{"compound": "hexagonal LaNi6Si4", "space_group": "P-6m2, #187", "method": "r²SCAN", "calculated band-gap energy [eV]": 0.0}
{"compound": "Sn2O(CN2)", "space_group": "Pccn", "method": "r²SCAN+rVV10", "atomic volume [Å3/atom]": 16}
{"compound": "kesterite copper magnesium tin sulfide", "method": "r²SCAN", "bulk modulus B0 [GPa]": 71}
{"compound": "monoclinic Ra2Ti3Ta4O18", "space_group": "P21/c, #14", "system": "point defect F_{O}", "method": "the study of a defect in HSE06 (on r²SCAN's structures)", "dopant donor level below the CBM (HSE06) [eV]": 0.51, "deepest defect transition level measured from the nearer of the VBM and CBM (HSE06) [eV]": 0.51}
{"compound": "rhombohedral Sc3MoO6", "space_group": "R-3, #148", "method": "r²SCAN+U+rVV10", "bulk modulus B0 [GPa]": 189}
{"compound": "tetragonal Zr2ZnGa2(201) slab", "space_group": "P4/mbm, #127", "method": "r²SCAN", "surface energy per unit area [J/m²]": 1.6}
{"compound": "orthorhombic CaZn(150) slab", "space_group": "Cmcm, #63", "method": "r²SCAN", "vacuum work function [eV]": 2.9}
{"compound": "rhombohedral Zn2Al3CrO8", "space_group": "R-3m, #166", "method": "r²SCAN", "remark": "the magnetic order is undecided", "net magnetic moment μ [Bohr magnetons per atom]": 0.2}
{"compound": "triclinic NiW23N48", "space_group": "P1, #1", "method": "r²SCANh", "highest magnetic moment on any atom [μB]": 1.69, "μ0M [T]": 0.03}
{"compound": "tetragonal CaAg8Zn15Al8O32", "space_group": "I-4, #82", "method": "r²SCANh", "calculated energy gap including spin-orbit interaction [eV]": 1.69, "theoretical density [g cm⁻³]": 5.56, "E_compound − E_competing phases [meV/atom]": 90}
{"compound": "triclinic Mo11CoSi24", "space_group": "P1, #1", "method": "HSE", "calculated band-gap energy [eV]": 0.4}
{"compound": "CsCd4As3", "space_group": "P4/mmm", "method": "r²SCAN+rVV10", "heat of formation [eV atom⁻¹]": -0.4}